Computed values

Within r2SCAN, an interstitial Bi solute atom in hydrogen-containing amorphous silicon nitride (SiN:H, 20% H) (q = +2, midgap Fermi level, mean over the most stable site in each supercell) (remark: not checked against measurements; the glass is a bond-switching model; the guest binds to a flaw of the glass in some cells) is found to have a formation energy in the Bi-rich limit (bulk Bi reference) of 3.83 eV and an E_sol vs. isolated Bi atom of 1.55 eV.

Within optB88-vdW//rev-vdW-DF2, the reaction TiCpCl3* → TiCl3* + (Cp)* on Si-terminated C54-TiSi2(111) precovered with 8.8 Si per nm² (1.36 nm² cell) (remark: the same calculation in rev-vdW-DF2 missed its lab check on clean surfaces' barriers) is found to have an E_TS − E_IS, with the adsorbed reactant as initial state of 1.60 eV and a TS energy vs. gas-phase reactant of 0.87 eV.

Within r2SCAN+rVV10//rev-vdW-DF2, WOCl4 adsorbed on (112)-oriented, Si-terminated tetragonal WSi2 after prior adsorption of 7.2 H atoms/nm² (slab area 1.24 × 10⁻¹⁴ cm² per cell) (remark: the same calculation in rev-vdW-DF2 missed its lab check on clean surfaces; the layer rearranges into a higher form than its reference, and a lower one may exist; an adsorbed state may be short-lived) is found to have a coverage-induced change in adsorption energy from the clean surface (positive if weaker) of 0.68 eV.

Within optB88-vdW//rev-vdW-DF2, the reaction Ni(acac)2* → Ni(CH3C(O)CC(CH3)O)(acac)* + H* on Al/Ni-terminated NiAl(110) precovered with 3.0 C2H5 per nm² (1.64 nm² cell, acac: acetylacetonate) (remark: the same calculation in rev-vdW-DF2 missed its lab check on clean surfaces' barriers) is found to have an E_TS − E_IS, with the adsorbed reactant as initial state of 2.10 eV and a ΔE_a,app (covered − clean), with gas-phase reference states of -0.18 eV.

an N vacancy with added 2 F near the interface of SiO2 on the polar faces of GaN (1.3 Å into the GaN from interface 1, the Ga face, (0001), of GaN against SiO2) was studied in r2SCAN (remark: one site in one model; the defect moves or rebonds away from this site; not checked against measurements), where its binding energy of 2 F relative to free atoms (positive = bound), in charge state +1 before and after equals 9.43 eV.

a free-standing (100) film of 8 cation layers cut from tetragonal (P42/nmc) HfO2 (indexed on a 3.6 × 3.6 × 5.2 Å cell, with 1 × (O replaced by 2 F) on each face per 37 Å² cell) was studied in HSE06 on r2SCAN+rVV10 geometries (remark: this method missed its lab check; it may have no barrier to the lower form; only metastable; the k-mesh can miss a band edge), where its ionisation energy from the bulk band edge (mean of both faces) equals 9.15 eV.

Within r2SCAN+rVV10, the reaction Si-N + CH3OH → Si-OCH3 + H-N of one molecule with one Si-N bond in amorphous SiBCN with 8 at.% H (Si28B24N54C8H10 model) (at one 1.77 Å bond picked for a low transition state, with the attacked Si bonded to 3 N and 1 C, and the leaving N to 1 H, 1 B and 1 Si at angles of 108° and 146° to the bond, at the transition state) (remark: the glass is a bond-switching model; other bonds change too) is found to have a net Bader charge of the silicon atom under attack of 2.95 e, a Bader charge on the leaving N atom of -1.92 e, a Bader effective charge of the O atom originating from the molecule of -1.32 e and a net Bader charge on the transferring H of 0.67 e.

Bi_Se in cubic ZnSe (Δμ_i = 0 for all elements, relative to the elemental phases) was studied in rev-vdW-DF2 with HSE06 band edges (remark: not checked against measurements), where its formation energy for E_F in the middle of the band gap equals 3.13 eV and its ground-state defect charge for E_F − E_V = E_g/2 equals 0.00 e.

Janus monolayer Sn2STe of SnS type with Sn–S in the top sublayer and Sn–Te in the bottom sublayer (polar distortion along zigzag, clamped to the polar-phase lattice constants) was studied in r2SCAN (remark: not checked against measurements; the gap closes away from the polar form, so it's sensitive to the k-mesh), where its ΔE vs. the polar structure equals 258.76 meV per 4-atom cell.

The band of the free N-H stretch of weakly hydrogen-bonded NH2 bonded to Hf and Si (one mode per cell) at the reacting site after the step N-H* + HfCl4 → N-HfCl3* + HCl on α-cristobalite SiO2(101) with 4.9 NH2 per nm² (1.6 nm² cell) was studied in HSE06-D3(BJ) (remark: one of several forms of this termination; the product may have lower forms), where its average length of the stretching bonds equals 1.014 Å.

InN in the P63mc structure containing 4.5×10²⁰ germanium impurities per cubic centimeter on 1.39% of the indium lattice positions (without spin-orbit coupling, periodic arrangement of neutral dopant atoms, undoped bulk r2SCAN cell dimensions) was studied in LAK on r2SCAN geometries (remark: not checked against measurements), where its valence band edge shift due to doping (lowest split component) equals -0.281 eV, its spectral weight carried by the lowest component of the split valence band maximum equals 8 %, its dopant-induced energy shift of the second-lowest-lying state split from the valence-band edge equals 0.003 eV and its Bloch spectral weight of the second level of the split VBM in order of increasing energy equals 89 %.

Within HSE06 on r2SCAN geometries, an O atom (of a hydroxyl; neighbours In at 2.17 Å (which has 6 O), In at 2.25 Å (6 O), In at 2.25 Å (5 O); H at 0.987 Å; 0.99 Å from the defect) at interstitial H (charge +1; as a hydroxyl; nearest metals In at 2.6 Å, In at 2.7 Å, In at 2.7 Å, In at 2.8 Å and In at 2.8 Å) in amorphous indium-zinc oxide (5:1 In:Zn) (remark: such values missed their lab check; a learned potential made the glass) is found to have a ¹⁷O quadrupolar coupling constant C_Q of -5.05 MHz and an EFG tensor asymmetry of 0.29.